Simulation summary

Calculations on holes in cubic CsSrCl3 in Pm-3m, #221 with HSE06 with spin–orbit coupling yield a thermopower at 300 K for a doping level of 1e+18 cm⁻³ of 744 uV/K, a thermopower at 300 K for a doping level of 1e+19 cm⁻³ of 546 uV/K, a thermopower at 300 K for a doping level of 1e+20 cm⁻³ of 348 uV/K and a thermopower at 300 K for a doping level of 1e+21 cm⁻³ of 157 uV/K.
With r2SCAN and PBEsol, we obtain for Y6TaO12 in R-3 an optical permittivity ε_opt of 8.35, an ionic dielectric constant of 12.8, a refractive index (RI) of 2.89, an optical anisotropy Δn of 0.436, a sub-bandgap reflectance of 0.236 and an electronic polarizability volume of 43.6 Å³ per formula unit.
With r2SCAN, we obtain for Sm2O2(CN2) in P-3m1, #164 a volume of 15.0 A^3/atom.
Calculations on CaRu2O6 in P-31m, #162 (at 300 K) with r2SCAN yield a median heat-carrier speed in the most thermally conductive direction of 2.3 km s⁻¹ and a median lifetime of heat-carrying phonons along the direction of highest thermal conductivity of 7.6 ps.
Calculations on Rh2S3 in Pbcn (at 300 K) with r2SCAN yield a phonon thermal conductivity in the a direction inside one 100 nm grain of 8.3 W/(m K), a grain-interior phonon thermal conductivity parallel to b at 100 nm grain size of 11 W/(m K) and a κL along c in a single 100 nm grain of 11 W/(m K).
With r2SCAN with spin–orbit coupling, we obtain for n-type conduction in α-MgSO4 a peak thermoelectric power factor per relaxation time at 300 K of 3.0 ×10¹⁰ W/(m K² s), a peak thermoelectric power factor per relaxation time at 600 K of 8.2 ×10¹⁰ W/(m K² s) and a peak thermoelectric power factor per relaxation time at 900 K of 15 ×10¹⁰ W/(m K² s).
Calculations on V3GaN in Cmcm with r2SCAN yield a frequency of the highest phonon mode of 643 cm⁻¹, an average phonon frequency of 298 cm⁻¹, a Debye temperature θD from the average phonon frequency of 572 K, a maximum phonon gap of 205 cm⁻¹, a ZPE of 55.4 meV/atom and a gravimetric heat capacity at constant volume (298 K) of 0.435 J g⁻¹ K⁻¹.
Calculations on AlVO4 in P-1, #2 with r2SCAN yield a pressure coefficient dω/dp of the highest optical phonon of 5.1 cm-1/GPa, a Gruneisen parameter of the highest phonon mode of 0.58, a smallest Gruneisen parameter of phonon modes at 50 cm-1 and above of -1.6 and a bulk modulus of 119 GPa.
Calculations on ReNCl4 in I4 with r2SCAN+rVV10 yield a gravimetric heat capacity at constant volume (298 K) of 0.376 J g⁻¹ K⁻¹.
Calculations on X2 phase Y2SiO5 with r2SCAN yield an electron Fröhlich coupling constant of 2.46, an electron polaron binding energy of 169 meV, a polaron-renormalized electron effective mass of 1.0 m₀ and a mean polar LO phonon energy of 67 meV.
With r2SCAN with spin–orbit coupling, we obtain for electrons in CdSiSb2 in I-42d (remark: The undoped crystal's own electrons and holes change the coefficient by 10 μV/K or more up to 10¹⁸ per cm³ at 900 K, and the second set's often at heavier doping and lower temperature too. Those values hang on the gap, and on giving electrons and holes the same relaxation time. r2SCAN usually makes a gap too narrow. HSE06 gives these bands a gap of 0.84 eV) a peak thermoelectric power factor per relaxation time at 300 K of 14 ×10¹⁰ W/(m K² s), a peak thermoelectric power factor per relaxation time at 600 K of 45 ×10¹⁰ W/(m K² s) and a peak thermoelectric power factor per relaxation time at 900 K of 79 ×10¹⁰ W/(m K² s).
Calculations on electrons in BaBi2O6 in Fddd with HSE06 with spin–orbit coupling yield a thermopower at 300 K for a doping level of 1e+18 cm⁻³ of -392 uV/K, a thermopower at 300 K for a doping level of 1e+19 cm⁻³ of -202 uV/K and a thermopower at 300 K for a doping level of 1e+20 cm⁻³ of -64 uV/K.
Calculations on Ba2Fe(BO3)2 in P-1, #2 (at 600 K) with r2SCAN+U yield a κL along a of 1.6 W/(m K), a κph ∥ b of 1.4 W/(m K) and a lattice thermal conductivity κl in the c direction of 1.0 W/(m K).
With r2SCAN, we obtain for Zn2AlAsO6 in C2/c a root mean square displacement (RMSD) of Zn along the crystallographic a axis at 298 K of 0.076 angstrom, a root-mean-square displacement of zinc atoms along b at 298 K of 0.076 angstrom, a 298 K rms displacement ⟨u_c²⟩^(1/2) of zinc atoms of 0.075 angstrom, a root mean square displacement (RMSD) of Al along the crystallographic a axis at 298 K of 0.072 angstrom, a root-mean-square displacement of aluminum atoms along b at 298 K of 0.059 angstrom and a 298 K rms displacement ⟨u_c²⟩^(1/2) of aluminum atoms of 0.058 angstrom.
With HSE06 with spin–orbit coupling, we obtain for n-type conduction in Sr2(SeO4)F2 in C2/c, #15 a thermopower at 600 K for a doping level of 1e+18 cm⁻³ of -516 uV/K, a thermopower at 600 K for a doping level of 1e+19 cm⁻³ of -320 uV/K, a thermopower at 600 K for a doping level of 1e+20 cm⁻³ of -142 uV/K and a thermopower at 600 K for a doping level of 1e+21 cm⁻³ of -35 uV/K.
With r2SCAN, we obtain for NiPd3Si4 in P21/m, #11 (at 300 K) a phonon frequency below which 50% of the heat is carried of 59 cm⁻¹ and a phonon frequency below which 90% of the heat is carried of 134 cm⁻¹.